Simulation summary

With transition-state theory on r²SCAN+rVV10, we obtain for the reaction O-[C4H12NSi]* + HfCp2Me2 → O-Hf(C5H5)2Me* + [C4H12NSi]Me (HfCp2Me2 = bis(cyclopentadienyl)dimethylhafnium) at a full inhibitor layer of bis(dimethylamino)dimethylsilane (bound by SiMe2(NMe2)2 + H* → SiC4H12N* + C2H7N; 2.1 per nm²) on amorphous SiO2 with 4.1 OH per nm² (1.45 nm² cell, gas at 10 Pa) (remark: not checked against measurements; a higher saddle may lie on the way; from a constrained structure, not a true saddle; one patch of a glass that a learned potential made; the slab has a lower form; with estimated vibrations) a log10 of the net rate per site in s⁻¹, ignoring competing reactions (150 °C) of -27.2, a log10 of the net rate per site in s⁻¹, ignoring competing reactions (250 °C) of -22.5 and a log10 of the net rate per site in s⁻¹, ignoring competing reactions (350 °C) of -19.3.